Simulation summary

With r2SCAN shifted to the HSE06 gap, we obtain for orthorhombic KPdPaS3 in Cmcm a refractive index n_a at 589 nm of 2.99, a n (E ∥ b, λ = 589 nm) of 2.57 and a refractive index along the c axis at 589 nm of 4.57.
Calculations on C4H4BrN2O3Rb in P21/c with r2SCAN+rVV10 shifted to the HSE06 gap yield a refractive index at 589 nm at 64° to the c axis of 1.56, a n(589 nm) at 23° from the a axis of 1.76 and a n (E ∥ b, λ = 589 nm) of 1.80.
With r2SCAN+rVV10 shifted to the HSE06 gap, we obtain for monoclinic TlPuCl5 in C2/c a n(589 nm) at 25° from the a axis of 1.99, a refractive index at 589 nm at 50° to the c axis of 2.09 and a n (E ∥ b, λ = 589 nm) of 2.11.
With r2SCAN shifted to the HSE06 gap, we obtain for tetragonal BaAg2F8 in I422 a refractive index perpendicular to the c axis at 589 nm of 1.62 and a refractive index along the c axis at 589 nm of 1.78.
With r2SCAN+rVV10 shifted to the HSE06 gap, we obtain for monoclinic SnC2O4 in C2/c a refractive index at 589 nm at 3° to the c axis of 1.84, a n (E ∥ b, λ = 589 nm) of 1.89 and a refractive index n for 589 nm light polarised nearly normal to the b–c plane of 1.98.
With r2SCAN+rVV10 shifted to the HSE06 gap, we obtain for orthorhombic EuLuCuTe3 in Cmcm a refractive index n_a at 589 nm of 3.09, a n (E ∥ b, λ = 589 nm) of 3.10 and a refractive index along the c axis at 589 nm of 3.15.
With r2SCAN+U shifted to the HSE06 gap, we obtain for monoclinic Li4NiWO6 in C2 a n(589 nm) nearly ⊥ ab of 2.04, a n (E ∥ b, λ = 589 nm) of 2.11 and a n(589 nm) at 7° from the a axis of 2.14.
With r2SCAN+rVV10 shifted to the HSE06 gap, we obtain for SnO in Pbcm a refractive index n_a at 589 nm of 2.68, a n (E ∥ b, λ = 589 nm) of 2.83 and a refractive index along the c axis at 589 nm of 2.89. Experiment gives SnO (P4/nmm) a refractive index of 2.78 (at 589 nm).
With r2SCAN shifted to the HSE06 gap, we obtain for trigonal KTl3Zn2F8 in P-3m1 a refractive index perpendicular to the c axis at 589 nm of 1.69 and a refractive index along the c axis at 589 nm of 1.72.
With r2SCAN+rVV10 shifted to the HSE06 gap, we obtain for orthorhombic BaHgGeSe4 in Ama2 a refractive index n_a at 589 nm of 2.65, a n (E ∥ b, λ = 589 nm) of 2.70 and a refractive index along the c axis at 589 nm of 2.92.
Calculations on rhombohedral KIn(CO3)2 in R-3 with r2SCAN shifted to the HSE06 gap yield a refractive index perpendicular to the c axis at 589 nm of 1.69 and a refractive index along the c axis at 589 nm of 1.51.
Calculations on orthorhombic CsScF4 in Cmcm with r2SCAN shifted to the HSE06 gap yield a refractive index n_a at 589 nm of 1.46, a n (E ∥ b, λ = 589 nm) of 1.49 and a refractive index along the c axis at 589 nm of 1.46.